First-principles data

Task: estimate the r²SCAN result for Ra2ScOsO6 [Fm-3m].
Answer: electron effective mass 0.75 mₑ

Q: What does r²SCAN give for NASICON-type Ti4Sn(PO4)6?
A: The electron effective mass is 17.00 mₑ.

Q: What does r²SCAN give for Ba3Cu2Sc2O5S2 [I4/mmm]?
A: The electron effective mass is 0.49 mₑ.

Task: estimate the r2SCAN+rVV10 result for NbAtCl3 [Immm].
Answer: electron effective mass 3.20 mₑ

Task: estimate the r²SCAN result for KNaPtF6 [P312].
Answer: electron effective mass 13.00 mₑ

Q: What does r²SCAN give for monoclinic potassium chlorate(V) [P21/m]?
A: The electron effective mass is 2.20 mₑ.

Task: estimate the r2SCAN+rVV10 result for NaClO2·3H2O [P-1].
Answer: electron effective mass 2.40 mₑ

Task: estimate the r2SCAN+rVV10 result for VO(PO4) [P4/nmm].
Answer: electron effective mass 2.60 mₑ

Task: estimate the r2SCAN+rVV10 result for K3Na2AuP2 [P63/mmc].
Answer: electron effective mass 0.31 mₑ

Q: What does r2SCAN+rVV10 give for C5H5AgN2O2 [P21/c]?
A: The electron effective mass is 3.40 mₑ.

Task: estimate the r2SCAN+rVV10 result for C12H7Cl3 [Cc].
Answer: electron effective mass 6.70 mₑ

Task: estimate the r2SCAN+rVV10 result for C6H7N3O2 [P21/c].
Answer: electron effective mass 16.00 mₑ

Task: estimate the r²SCAN result for orthorhombic Pr2SiO4Te.
Answer: electron effective mass 0.95 mₑ

Task: estimate the r²SCAN result for Ag3MoO3F3 [R3].
Answer: electron effective mass 1.10 mₑ

Q: What does r2SCAN+rVV10 give for Hg2SBrCl [C2/m]?
A: The electron effective mass is 0.30 mₑ.

Q: What does r2SCAN+U give for WPO5 [P212121]?
A: The electron effective mass is 7.20 mₑ.

Task: estimate the r²SCAN result for CsMnTiS3 [P-1].
Answer: electron effective mass 1.40 mₑ

Q: What does r2SCAN+rVV10 give for Na4Sc3CrTe8 [R-3m]?
A: The electron effective mass is 0.90 mₑ.

Q: What does r2SCAN+rVV10 give for RaMg2Se3 [Immm]?
A: The electron effective mass is 0.42 mₑ.

Q: What does r2SCAN+rVV10 give for Rb2Mg2SeS2 [C2/m]?
A: The electron effective mass is 0.33 mₑ.

Q: What does r2SCAN+rVV10 give for C12H20N2O6 [P-1]?
A: The electron effective mass is 2.30 mₑ.

Task: estimate the r2SCAN+U result for Ni3Cr2O8 [C2221].
Answer: electron effective mass 2.60 mₑ

Q: What does r²SCAN give for Na2Ca3NpO6 [C2/m]?
A: The electron effective mass is 41.00 mₑ.

Q: What does r²SCAN give for Tb2SiO4Se [Pbcm]?
A: The electron effective mass is 1.40 mₑ.

Q: What does r2SCAN+rVV10 give for Rb3Pr3P4S16 [P-1]?
A: The electron effective mass is 5.20 mₑ.

Q: What does r2SCAN+U+rVV10 give for NaLiVBr6 [C2]?
A: The electron effective mass is 2.50 mₑ.

Q: What does r²SCAN give for K2TlCdF5 [Immm]?
A: The electron effective mass is 1.00 mₑ.

Task: estimate the r²SCAN result for Ruddlesden–Popper Li2SrNb2O7 [I4/mmm].
Answer: electron effective mass 0.47 mₑ

Task: estimate the r²SCAN result for ZnGeTeO6 [P312].
Answer: electron effective mass 0.29 mₑ

Task: estimate the r2SCAN+U result for Sr2Ti13O22 [C2].
Answer: electron effective mass 7.90 mₑ

Task: estimate the r2SCAN+rVV10 result for CsKZrSe3 [C2/c].
Answer: electron effective mass 1.90 mₑ

Task: estimate the r2SCAN+rVV10 result for LiCaBi [P-62m].
Answer: electron effective mass 0.24 mₑ